{"compound": "TiN(001)/a-ZrO2/TiN(001) stack with 5.2 excess O nm⁻² and an interstitial H", "system": "2.0 angstrom from the electrode's outer atomic plane at interface no. 1, 8.6×10¹³ per square centimetre", "method": "DFT-HSE06", "remark": "one site in one model; not checked against measurements", "formation energy at the electrode's Fermi level (against H2 molecules) [eV]": -0.02}
{"compound": "interstitial O in a stack of orthorhombic Hf0.5Zr0.5O2 between W(001) electrodes", "system": "6.6 Å from the electrode's outer plane at interface 1, in the orthorhombic Hf0.5Zr0.5O2, 7.5×10¹³ per cm²", "method": "DFT-HSE06", "remark": "one site in one model; the defect moves or rebonds away from this site; includes a wider rearrangement of the stack; only one void was searched; not checked against measurements", "formation energy at the electrode's Fermi level (against O2 molecules) [eV]": -4.73}
{"compound": "an O vacancy in a stack of amorphous HfO2 between TaN(001) electrodes", "system": "2.1 Å from the electrode's outer plane at interface 1, at a site bonded to 3 Hf + 1 Ta, 8.0×10¹³ per cm²", "method": "LAK", "remark": "one site in one model; not checked against measurements", "formation energy at the electrode's Fermi level (against O2 molecules) [eV]": 6.50, "scavenging energy to move this site's O into the electrode (negative if favourable) (between the electrode's inner atoms) [eV]": 5.39, "scavenging energy to move this site's O into the electrode (negative if favourable) (in a vacancy of N that the electrode already has) [eV]": 5.10, "energy to move this site's O to the nearer interface (negative if favourable) [eV]": 1.23}
{"compound": "Mo on Hf's site in a stack of monoclinic HfO2(010) between Mo(110) electrodes with 5.6 more O per nm²", "system": "interface 1, m-HfO2 side, 3.2 Å from the electrode's surface plane, site bonded to 7 O, 9.4×10¹³ /cm²", "method": "DFT-PBEsol", "remark": "one site in one model; not checked against measurements", "formation energy at the electrode's Fermi level (against bcc Mo and hcp Hf) [eV]": 5.54}